First-principles data

1. monoclinic HfO2 (P2_1/c, monoclinic), Sn replacing Hf paired with a N interstitial, charge -1, at a 3-fold site of O, C1 symmetry, atom: the defect's N, with 1 O, 1 Sn and 2 Hf as neighbours: r²SCAN single-atom (Einstein) wavenumber (stiffest axis, with all other atoms held) 826 cm-1, single-atom (Einstein) wavenumber (middle axis, with all other atoms held) 607 cm-1, single-atom (Einstein) wavenumber (softest axis, with all other atoms held) 496 cm-1
2. otherwise H-passivated 4H-SiC(0001), reaction C2H5* → H* + C2H4(g) (β-hydride elimination; the group's β H atom goes to the Si atom that bore the alkyl) at two neighbouring top atoms (Si-C2H5 and Si-H), 0.98 nm² cell: transition-state theory on r2SCAN+rVV10 (remark: not checked against measurements) log10 of the rate constant of crossing the barrier in s⁻¹ (1100 °C) -0.2, log10 of the rate constant of crossing the barrier in s⁻¹ (1350 °C) 1.9, log10 of the rate constant of crossing the barrier in s⁻¹ (1600 °C) 3.5
3. gas-phase abstraction SiH(N(CH3)2)3 + OH → Si(N(CH3)2)3 + H2O: PBE0-D3(BJ)//ωB97X-D3(BJ) reaction enthalpy at 298 K -103.4 kJ/mol
4. amorphous In-Zn-O with In:Zn = 1:1, O atom (bonded to 3 In and 1 Zn; 3.01 Å from the defect) at an O vacancy (charge 0; the missing O was bonded to 1 In and 3 Zn; nearest metals Zn at 1.4 Å, Zn at 1.8 Å, Zn at 1.9 Å, In at 2.3 Å and Zn at 3.0 Å): r²SCAN (remark: such values missed their lab check; a learned potential made the glass) quadrupole coupling C_Q of ¹⁷O 2.29 MHz, field-gradient asymmetry η 0.47
5. hunchunite (PbAu2), r2SCAN structure: r2SCAN + spin-orbit coupling + Boltzmann transport with a constant mean free path (remark: the same calculation in r2SCAN missed its lab check) apparent carrier density from the size of the mean Hall coefficient at 295 K 0.223 ×10²² cm⁻³, Hall mobility at 295 K per nm of mean free path 5.88 cm²/(V s)
6. substitutional Ir impurity at a lattice site 2.1 Å beneath the (110) surface of Mo: RPBE on rescaled rev-vdW-DF2 geometries (remark: the same calculation in rev-vdW-DF2 missed its lab check on pure metals) substitution energy (Ir taken from solid Ir, Mo returned to solid Mo) 0.38 eV, segregation energy (from the like site 4.4 Å deep, negative if this site is favored) 0.06 eV
7. Pd3NaSi2 (Imm2, orthorhombic), r2SCAN structure, axes c < a < b: PBEsol + Boltzmann transport with a constant mean free path (remark: not checked against measurements) transverse orbital magnetoresistance Δρ/ρ (averaged over three axes, with field times mean free path at 100 T nm) 2.0 %, transverse orbital magnetoresistance Δρ/ρ (averaged over three axes, with field times mean free path at 1000 T nm) 58 %, longitudinal orbital magnetoresistance Δρ/ρ (averaged over three axes, with field times mean free path at 100 T nm) 0.86 %, longitudinal orbital magnetoresistance Δρ/ρ (averaged over three axes, with field times mean free path at 1000 T nm) 14 %
8. gas-phase reaction MoO2Br2 + HCOOH → MoO2(HCOO)Br + HBr: transition-state theory with Eckart tunneling on CCSD(T)//ωB97X-D3(BJ) (remark: the same calculation in ωB97M-V missed its lab check on rates; its basis overbinds saddles with such heavy atoms, so the barrier is probably too low) log10 of the rate constant in cm³ molecule⁻¹ s⁻¹ (100 °C, high-pressure limit) -20.3, log10 of the rate constant in cm³ molecule⁻¹ s⁻¹ (200 °C, high-pressure limit) -19.1, log10 of the rate constant in cm³ molecule⁻¹ s⁻¹ (300 °C, high-pressure limit) -18.3, log10 of the rate constant in cm³ molecule⁻¹ s⁻¹ (400 °C, high-pressure limit) -17.7
9. InGaZnO4 in the amorphous state, O atom (bonded to 1 Ga and 3 Zn; 3.56 Å from the defect) at an O vacancy (charge +2; the missing O was bonded to 1 In, 1 Ga and 1 Zn; nearest metals In at 2.2 Å, Ga at 2.4 Å, Zn at 2.7 Å, Zn at 2.8 Å and In at 3.2 Å): HSE06 on r2SCAN geometries (remark: such values missed their lab check; a learned potential made the glass) quadrupole coupling C_Q of ¹⁷O 3.36 MHz
10. Al3Zr4 (P6/mmm, hexagonal): r2SCAN + spin-orbit coupling (remark: not checked against measurements) product ρλ of resistivity and mean free path (constant mean free path, along a) 21.9 ×10⁻¹⁶ Ω m², product ρλ of resistivity and mean free path (constant mean free path, along c) 12.2 ×10⁻¹⁶ Ω m², product ρλ of resistivity and mean free path (constant mean free path, averaged over directions) 17.3 ×10⁻¹⁶ Ω m²
11. Hf(OiPr)4 adsorbed on hydroxylated α-Al2O3(0001), with 15.3 bridging OH per nm², coverage 0.73 per nm², intact: r2SCAN+rVV10 net Bader charge on the adsorbate 0.01 e, vacuum level shift on adsorption -0.16 eV
12. PdZrGe (Pnma, orthorhombic), r2SCAN structure, axes b < a < c: r2SCAN + spin-orbit coupling + Boltzmann transport with a constant relaxation time (remark: the same calculation in r2SCAN missed its lab check on Hall coefficients for a constant mean free path; its Fermi surface is small, so slight doping could change this greatly) ordinary weak-field Hall coefficient at 295 K (negative if electron-like) (field along a) -257 ×10⁻¹⁰ m³/C, ordinary weak-field Hall coefficient at 295 K (negative if electron-like) (field along b) 101 ×10⁻¹⁰ m³/C, ordinary weak-field Hall coefficient at 295 K (negative if electron-like) (field along c) 105 ×10⁻¹⁰ m³/C, ordinary weak-field Hall coefficient at 295 K (negative if electron-like) (averaged over directions) -17.1 ×10⁻¹⁰ m³/C
13. the reaction IrF5* → IrF4* + F* on Al/Ir-terminated IrAl(110): optB88-vdW//rev-vdW-DF2 (remark: this method puts whole depositions too far uphill) reaction energy (each species adsorbed separately) -1.30 eV
14. AlPdLi2 (F-43m, cubic), r2SCAN structure: LAK + Boltzmann transport with a constant relaxation time (remark: the same calculation in r2SCAN missed its lab check on Hall coefficients for a constant mean free path; the mean Hall coefficient's sign depends on the scattering that is assumed) ordinary weak-field Hall coefficient at 295 K (negative if electron-like) 0.416 ×10⁻¹⁰ m³/C
15. polar orthorhombic (Pca21) ZrO2 with Sr on 6.25% of the cation sites and compensating vacancies on 3.12% of the O sites, with the dopants filling adjacent cation planes in turn, normal to the polar phase's c axis, stress-free, Zr30Sr2O62 cell, single domain, axis 1 the long one and 3 along the polarization as counted from fluorite: HSE (remark: not checked against measurements) elastic constant C11 327 GPa, elastic constant C22 365 GPa, elastic constant C33 375 GPa, elastic constant C23 126 GPa, elastic constant C13 103 GPa, elastic constant C12 130 GPa
16. clean, atomically flat fcc Rh(310), primitive surface cell: r2SCAN + Boltzmann transport (remark: this method missed its lab check) diffuseness 1 - p of electron scattering (share of drift momentum lost, 0 if specular) 0.841, added resistivity times thickness per surface of a thick film (averaged over current directions) 5.42 μΩ cm nm, added resistivity times thickness per surface of a thick film (current along [001]) 5.52 μΩ cm nm, added resistivity times thickness per surface of a thick film (current along [1-30]) 5.32 μΩ cm nm, diffuseness 1 - p of electron scattering (share of drift momentum lost, 0 if specular) (before relaxation) 0.826, added resistivity times thickness per surface of a thick film (if it were fully diffuse) 6.45 μΩ cm nm